Computed values

formula; space group; theory; result
FeCo₃Ge; Cmcm; r²SCAN; states at the Fermi level 0.52 per eV per atom
Li₃RhO₃; R3̄; r²SCAN; "electron density of states mass 13 m_e; effective density of conduction states at 300 K 1.2e+21 per cm³; distance to the next conduction band 0.03 eV; hole mass 4.4 m_e; hole density of states mass 12 m_e; effective density of valence states at 300 K 9.8e+20 per cm³"